First-principles data

r²SCAN predicts that intermetallic Pd2Al3 [No. 164] (D5₁₃, tension along [2-1-10] with the transverse and shear stresses relaxed to zero) has a volume change (at 1% tensile strain) of 0.5 %, a volume change (at 2.5% tensile strain) of 1.2 %, a volume change (at 5% tensile strain) of 2.6 %, a volume change (at 7.5% tensile strain) of 4.0 %, a volume change (at 10% tensile strain) of 5.7 % and a volume change (at 12.5% tensile strain) of 7.2 %.

HSE06 gives Ga replacing Cd (GaCd) in cubic cadmium telluride (each chemical potential set to the energy per atom of the pure element) (remark: not checked against measurements) a formation energy with Fermi level in mid gap of 0.33 eV, a most stable charge with Fermi level in mid gap of 1 e and a formation energy with Fermi level at valence band top (charge +1) of -0.46 eV.

ωB97M-V//ωB97X-D3(BJ) predicts that gaseous BCl2(hfac) (name: dichloro(hexafluoroacetylacetonato)borane) has a change in the cation's energy on relaxing from the neutral's geometry of -0.82 eV and a change in the anion's energy on relaxing from the neutral's geometry of -0.53 eV.

harmonic transition-state theory on r2SCAN+rVV10//rev-vdW-DF2 gives the dissociation step AlH(N(CH3)3)(ad) → AlH(ad) + N(CH3)3(ad) on the Al-terminated NiAl(100) slab (remark: the same calculation in rev-vdW-DF2 missed its lab check on barriers; only an estimate, as no saddle converged) a log10 of the forward rate constant in s⁻¹ (200 °C) of 2.6, a log10 of the forward rate constant in s⁻¹ (300 °C) of 4.5, a log10 of the forward rate constant in s⁻¹ (400 °C) of 5.9 and a log10 of the backward rate constant in s⁻¹ (300 °C, per site at unit coverages) of 5.0.

rev-vdW-DF2//r2SCAN+rVV10 gives the etch step (*Ge)(*GeCl)(*Si)SiCl → (*Ge)(*Si)SiCl2 + *Ge (Cl moving from its neighbour; once the site has reacted with 1 Cl2) on clean Si0.5Ge0.5(100) p(2×2) with asymmetric dimers (supercell cross-section 1.22 nm²) (remark: r2SCAN+rVV10 missed its lab check on barriers; one random arrangement of the alloy) an activation barrier of 1.05 eV and a reverse barrier of 0.13 eV.

DLPNO-CCSD(T)/CBS//B3LYP-D4 plus ωB97M-V/SMD solvation predicts that Si-P bond hydrolysis of SiF3-PH2 (cluster model of P-doped silicon) in water (associative pathway in pure water, 3 extra explicit H2O) (remark: this method missed its lab check) has a Gibbs energy barrier at 25 °C (largest rise from the reactants or any minimum reached first) of 57.4 kJ/mol and a log10 of the Eyring rate per bond in s⁻¹ (25 °C, in pure water) of 2.7.

r2SCAN ΔSCF predicts that an In atom (with a share of the trapped electrons; neighbours O at 2.17, 2.19, 2.20, 2.27 and 2.38 Å; nearest metal Zn at 2.71 Å; 2.01 Å from the defect) at an O vacancy holding one H (charge -1; as H on metal; the missing O was bonded to 1 In, 1 Ga and 2 Zn; nearest metals Ga at 1.5 Å, Zn at 1.9 Å, In at 2.0 Å, Zn at 2.7 Å and Zn at 2.8 Å) in amorphous InGaZnO_x (In/Ga/Zn molar ratio 5/1/6) (remark: not checked against measurements; a learned potential made the glass; it may ionize in a larger cell; metals trap two of the electrons, and in HSE06 such forms are almost never as stable as charge +1; without the cell's charged background, about 0.2 eV higher per unit of positive charge) has a core-level In 3d binding-energy shift (relative to its element's mean in the defect-free film) of -0.14 eV.

rev-vdW-DF2 predicts that the reaction H2* → 2 H* on Al-terminated γ-TiAl(110) precovered with 7.3 I per nm² (cell cross-section 1.37 nm^2) (remark: this method missed its lab check on clean surfaces' barriers; the surface itself rearranges; counts from the reactant's rearranged layer; the search may have missed a lower arrangement of the layer; may include a further rebuilding of the surface; the saddle is mainly another motion than the bond's breaking; it binds differently on the clean surface) has an energy of the transition state less that on the clean surface, both relative to the gas of -0.08 eV.

r2SCAN with half a core hole gives an O atom (neighbours Ga at 1.84 Å (which has 4 O), Zn at 1.87 Å (4 O), In at 2.19 Å (6 O); 2.65 Å from the defect) at an O vacancy (charge +2; the missing O was bonded to 2 In and 1 Zn; nearest metals In at 2.3 Å, In at 2.5 Å, Zn at 2.8 Å, Ga at 2.9 Å and Ga at 3.0 Å) in amorphous InGaZnO_x (In/Ga/Zn molar ratio 2/1/3) (remark: such values missed their lab check; a learned potential made the glass) a shift of the onset of the O K-edge absorption (relative to the same atom without the defect) of -0.48 eV and a shift of the centroid of the O K-edge absorption (relative to the same atom without the defect) of 0.41 eV.

PBEsol gives a single Mo atom adsorbed at an A-type, square-microfaceted step of Os(0001) an energy at the step's foot relative to the terrace of -1.513 eV.

r²SCAN gives the Mg–B complex (MgSi–BSi) in 4H-silicon carbide (Si(k) and Si(k) sites, total magnetization 2 μ_B (q = -1) and 1 μ_B (q = -2)) (remark: the spin is unsure; such values missed their lab check) an emission width at 0 K (electron capture at charge -1) of 0.36 eV and an emission width at 0 K (hole capture at charge -2) of 0.27 eV.

r2SCAN on HSE06 geometries predicts that Mg on C's site next to interstitial H in C [Fd-3m] (charge +1, spin 1, about C3v symmetry, nucleus: C with 4 C at 1.47 to 1.56 Å, 1.47 Å from the atom with the most spin, mean of 6 alike) (remark: in a test radical the isotropic part was over 25% off the all-electron value) has an isotropic ¹³C hyperfine coupling a of -6.33 MHz and an axial ¹³C hyperfine coupling b (A∥ = a + 2b) of 1.38 MHz.

PW6B95-D3(BJ)//ωB97X-D3(BJ) predicts that the gas-phase proton-transfer reaction SiBr(OH)3 + H2O → Si(OH)4 + HBr has a reaction enthalpy at 298 K of -21.7 kJ/mol.

r²SCAN gives zirconium diboride (ZrB2) [No. 191] (AlB2-type, uniaxial tension along [10-10], other stress components relaxed) a transverse strain (perpendicular to the load and to [-12-10], at 12.5% tensile strain) of -3.6 %.

LAK on r2SCAN geometries predicts that an H atom (neighbours Zn at 1.70 Å (which has 3 O), Ga at 1.80 Å (3 O); nearest O at 2.45 and 2.62 Å) at an O vacancy holding one H (charge -1; as H on metal; the missing O was bonded to 2 Ga and 1 Zn; nearest metals Ga at 1.3 Å, Ga at 1.7 Å, Zn at 2.1 Å, Ga at 3.0 Å and Ga at 3.5 Å) in amorphous InGaZnO_x (In/Ga/Zn molar ratio 1/4/1) (remark: such values missed their lab check, which had only other elements; a learned potential made the glass; metals trap two of the electrons, and in HSE06 such forms are almost never as stable as charge +1) has a quadrupole coupling C_Q of ²H of 0.050 MHz and a field-gradient asymmetry η of 0.57.

r2SCAN ΔSCF on r2SCAN+rVV10 geometries predicts that a C atom (in C12H33N4Zr; bonded to 3 H and N; C-N 1.44 Å; one of 3 alike) of reacted Zr(NEtMe)4 (turned into C12H33N4Zr (with H from the slab, on O)) on β-Si3N4(0001) with 6.0 OH and 6.0 NH per nm² (coverage 0.67 per nm²) (remark: its lab check passed, but had no case like this; the surface is metastable, as it has a lower form; other products may be lower) has a core-level C 1s binding energy (from the vacuum level of the adsorbate-free surface, calibrated to one measured line) of 290.72 eV.

r2SCAN+rVV10 gives the reaction Si-O + H2S → Si-SH + H-O of one molecule with one Si-O bond in low-k organosilicate glass (SiCOH) with a 1:1 CH3:Si ratio (Si22C22O33H66 supercell) (at one 1.65 Å bond in a bridge with Si–O–Si angle 128°, chosen for an energetically low product, nearest neighbours 3 O and 1 C for the attacked Si and 2 Si for the leaving O) (remark: not checked against measurements; the glass is a bond-switching model) an energy of the molecule beside the bond before it reacts (relative to the free gas and the empty glass) of -0.23 eV.

HISS predicts that interstitial H near the interface of Al2O3 on Si(001) (0.5 Å into the amorphous Al2O3 from interface 1, the upper (001) face of Si against Al2O3, bonded to 1 O at charge +1, bonded to 1 Al at charge -1) (remark: one site in one model; its rebonding leaves an atom further out short of a bond; its depth differs with its charge; the same calculation in HSE06 missed its lab check) has an effective correlation energy U (charge 0) of -0.09 eV.

rev-vdW-DF2 predicts that the band of the torsion of OH bonded to Si (one mode per cell) at the reacting site before the step Hf-O-H* + ZnEt2 → Hf-O-ZnEt* + C2H6 (earlier: HfCl4 binds at O-H and loses Cl as HCl, then H2O replaces the grafted group's Cl with OH, releasing HCl (three times)) on hydroxylated (101) face of α-cristobalite SiO2 with 4.9 OH nm⁻² present as single silanols (supercell cross-section 1.6 nm²) (remark: not checked against measurements) has an infrared intensity (per cell, field normal to the surface) of 24 km/mol.

rev-vdW-DF2 gives SiH2CH3 adsorbed on (112)-oriented, Si-terminated tetragonal WSi2 after prior adsorption of 12.9 O atoms/nm² (cell cross-section 1.24 nm^2) (remark: the surface itself rearranges; may include a further rebuilding of the surface) a shortest bond from adsorbate Si to surface Si of 2.41 Å, a C-H bond length within the adsorbate of 1.10 Å, a C-Si bond length within the adsorbate of 1.87 Å and a longest Si-H bond length within the adsorbate of 1.58 Å.

r2SCAN molecular dynamics gives the recoil ejection of Mo from the surface of (110) surface of molybdenum, initially bare, with 1.2 nitrogen atoms added per square nanometer (kick along the outward normal to Mo, 10 Mo-Mo and 1 Mo-N bonds to the surface, 1.10 Å below the highest atom, 0.84 nm² cell at 0 K, one trajectory at 9.643 eV recoil) a kinetic energy of the Mo along the normal (at 13.41 fs) of 8.70 eV, a kinetic energy of the Mo along the normal (at 24.42 fs) of 7.77 eV, a kinetic energy of the Mo along the normal (at 38.48 fs) of 6.73 eV, a kinetic energy of the Mo along the normal (at 51.09 fs) of 5.73 eV, a kinetic energy of the Mo along the normal (at 67.62 fs) of 4.37 eV and a kinetic energy of the Mo along the normal (at 87.27 fs) of 2.95 eV.

PBEsol on r2SCAN geometries gives an Bi atom occupying an Ta site in amorphous Ta50C25N25 (averaged over sites) (remark: not checked against measurements; a learned potential made the glass; only 1 site gave a value; sites were chosen for an easy hop of the host's atom) a barrier to hop into a neighbouring Ta vacancy of 0.14 eV.

LDA on r2SCAN+rVV10 geometries gives a free-standing (-111) film of 6 cation layers cut from monoclinic (P21/c) ZrO2 (2×1 cell, bare, doped with 2 La for Zr and 1 O vacancy per 89 Å² cell, dopants in the middle layers) (remark: not checked against measurements) a solution energy (taking up hexagonal La2O3 and giving off monoclinic ZrO2) of 0.849 eV per La and a magnitude of the change on doping in the vacuum-level step of 0.29 eV.

r2SCAN+rVV10//rev-vdW-DF2 predicts that CH3NHCH2 adsorbed on the Co/Si termination of CoSi2(110) (remark: the same calculation in rev-vdW-DF2 missed its lab check) has a formation energy (against CH4(g), NH3(g) and H2(g)) of 0.92 eV.